{"formula": "fluorite-type nickel disilicide(110)", "case": "9.5 Å thick film", "xc": "PBE", "electronic density of states near the Fermi level (within about 0.2 eV) [states/eV per atom]": 0.320}
{"formula": "PdNiSi2", "sg": "Pmn21", "case": "(010) surface, 16.1 Å film", "xc": "PBE", "electronic density of states near the Fermi level (within about 0.2 eV) [states/eV per atom]": 0.403}
{"formula": "MoN", "sg": "P63/mmc", "case": "(10-10) surface, 12.3 Å film", "xc": "PBEsol", "electronic density of states near the Fermi level (within about 0.2 eV) [states/eV per atom]": 0.522}
{"formula": "CoPd", "sg": "R-3m", "xc": "optB86b-vdW", "electronic density of states near the Fermi level (within about 0.2 eV) [states/eV per atom]": 1.200, "mean magnitude of the group velocity on the Fermi surface [10⁵ m/s]": 3.285, "spin polarisation near the Fermi level [%]": -76.77, "largest single-site spin moment (m_max) [μB]": 1.910, "experimental value": "CoPd (phase not stated): ordered moment 1.97 μB (for Co, neutron diffraction)"}
{"formula": "1H-CaAlSi", "sg": "P-6m2", "case": "(11-20) surface, 12.6 Å film", "xc": "PBE", "electronic density of states near the Fermi level (within about 0.2 eV) [states/eV per atom]": 0.399}
{"formula": "PdNi(11-20)", "sg": "P-6m2, no. 187", "case": "5.3 Å thick film", "xc": "r²SCAN", "electronic density of states near the Fermi level (within about 0.2 eV) [states/eV per atom]": 1.020, "spin polarisation near the Fermi level [%]": -70.66, "largest single-site spin moment (m_max) [μB]": 1.068}
{"formula": "HfZrSe3Te", "sg": "Pm, no. 6", "case": "two-dimensional crystal, 2L", "xc": "PBE+D3(BJ)", "remark": "doubtful", "electronic density of states near the Fermi level (within about 0.2 eV) [states/eV per atom]": 0.124}
{"formula": "PdAu", "case": "(110) surface slab, ≈10-Å-thick layer, film plane {100} in the underlying cubic frame, outermost Au exchanged for Cu", "xc": "PBE", "electronic density of states near the Fermi level (within about 0.2 eV) [states/eV per atom]": 0.794}
{"formula": "zirconium monosilicide", "case": "(010) surface slab, thickness ≈ 10 Å, Pd substituted for the outermost Zr", "xc": "revPBE", "electronic density of states near the Fermi level (within about 0.2 eV) [states/eV per atom]": 0.445}
{"formula": "MnNiSeTe", "sg": "P3m1", "case": "(11-20) surface, 3.9 Å film", "xc": "PBEsol", "remark": "doubtful", "electronic density of states near the Fermi level (within about 0.2 eV) [states/eV per atom]": 0.657, "spin polarisation near the Fermi level [%]": 77.42, "largest single-site spin moment (m_max) [μB]": 3.950}
{"formula": "germanium antimonide", "sg": "Fm-3m, no. 225", "xc": "PBEsol", "electronic density of states near the Fermi level (within about 0.2 eV) [states/eV per atom]": 0.487, "mean magnitude of the group velocity on the Fermi surface [10⁵ m/s]": 14.54}
{"formula": "PtNiGe2(010)", "sg": "P2_1/m, no. 11", "case": "3.6 Å thick film", "xc": "PBEsol", "electronic density of states near the Fermi level (within about 0.2 eV) [states/eV per atom]": 0.504}
{"formula": "HfVS4", "sg": "P2/m, no. 10", "case": "two-dimensional crystal, 2L", "xc": "LDA", "electronic density of states near the Fermi level (within about 0.2 eV) [states/eV per atom]": 0.590, "spin polarisation near the Fermi level [%]": 51.82, "largest single-site spin moment (m_max) [μB]": 0.686}
{"formula": "3R-niobium diselenide", "sg": "R3m, no. 160", "case": "two-dimensional crystal, 4L", "xc": "r²SCAN", "electronic density of states near the Fermi level (within about 0.2 eV) [states/eV per atom]": 0.843}
{"formula": "β-mercury(001)", "case": "13.3 Å thick film", "xc": "LDA", "electronic density of states near the Fermi level (within about 0.2 eV) [states/eV per atom]": 0.241}
{"formula": "Cu3Sn(0001)", "sg": "P6_3/mmc, no. 194", "case": "4.3 Å thick film", "xc": "r²SCAN", "electronic density of states near the Fermi level (within about 0.2 eV) [states/eV per atom]": 0.507}
{"formula": "Ta3CN2(010)", "sg": "Amm2, no. 38", "case": "4.6 Å thick film", "xc": "LDA", "electronic density of states near the Fermi level (within about 0.2 eV) [states/eV per atom]": 1.058}
{"formula": "TiNbMo2(010)", "sg": "Imm2, no. 44", "case": "6.6 Å thick film", "xc": "PBEsol", "electronic density of states near the Fermi level (within about 0.2 eV) [states/eV per atom]": 1.319}
{"formula": "Ti2W3(100)", "sg": "C2/m, no. 12", "case": "6.4 Å thick film", "xc": "rev-vdW-DF2", "electronic density of states near the Fermi level (within about 0.2 eV) [states/eV per atom]": 1.249}
{"formula": "hcp Ru", "sg": "P63/mmc", "case": "(10-10) surface, 4.6 Å film", "xc": "LDA", "electronic density of states near the Fermi level (within about 0.2 eV) [states/eV per atom]": 1.419}
{"formula": "L10 CoPt(101)", "case": "10.9 Å thick film", "xc": "PBE", "electronic density of states near the Fermi level (within about 0.2 eV) [states/eV per atom]": 1.192, "spin polarisation near the Fermi level [%]": -67.06, "largest single-site spin moment (m_max) [μB]": 1.961}
{"formula": "NiAs2", "case": "(001) film, about 9 Å thick, with Pd for the outermost Ni", "xc": "rev-vdW-DF2", "electronic density of states near the Fermi level (within about 0.2 eV) [states/eV per atom]": 0.501}
{"formula": "Au2CuSn3(11-20)", "sg": "R-3c, no. 167", "case": "3.7 Å thick film", "xc": "PBEsol", "electronic density of states near the Fermi level (within about 0.2 eV) [states/eV per atom]": 0.667}
{"formula": "bcc potassium(110)", "case": "18.7 Å thick film", "xc": "PBEsol", "electronic density of states near the Fermi level (within about 0.2 eV) [states/eV per atom]": 0.879}
{"formula": "rock-salt TiN", "sg": "Fm-3m", "case": "(001) surface, 8.5 Å film", "xc": "LDA (VWN)", "electronic density of states near the Fermi level (within about 0.2 eV) [states/eV per atom]": 0.530}
{"formula": "cobalt", "case": "(0001) surface slab, thickness ≈ 8 Å, Fe substituted for the outermost Co", "xc": "RPBE", "electronic density of states near the Fermi level (within about 0.2 eV) [states/eV per atom]": 1.060, "spin polarisation near the Fermi level [%]": -61.41, "largest single-site spin moment (m_max) [μB]": 2.685}
{"formula": "IrPd2NiGe2(010)", "sg": "P2_1/m, no. 11", "case": "7.5 Å thick film", "xc": "r²SCAN", "electronic density of states near the Fermi level (within about 0.2 eV) [states/eV per atom]": 0.452}
{"formula": "rhodium", "sg": "Fm-3m, no. 225", "xc": "PBEsol", "electronic density of states near the Fermi level (within about 0.2 eV) [states/eV per atom]": 1.356, "mean magnitude of the group velocity on the Fermi surface [10⁵ m/s]": 5.890}
{"formula": "tin", "case": "(111) surface slab, thickness ≈ 8 Å, Ge substituted for the outermost Sn", "xc": "PBEsol", "electronic density of states near the Fermi level (within about 0.2 eV) [states/eV per atom]": 0.366}
{"formula": "AgCuZn3", "sg": "P3m1, no. 156", "xc": "PBE", "electronic density of states near the Fermi level (within about 0.2 eV) [states/eV per atom]": 0.346}
{"formula": "Ti2Nb3CN4(010)", "sg": "Immm, no. 71", "case": "4.3 Å thick film", "xc": "PBE", "electronic density of states near the Fermi level (within about 0.2 eV) [states/eV per atom]": 0.553}
{"formula": "CaIn2(11-20)", "sg": "P6_3/mmc, no. 194", "case": "7.3 Å thick film", "xc": "r²SCAN", "remark": "doubtful", "electronic density of states near the Fermi level (within about 0.2 eV) [states/eV per atom]": 0.511}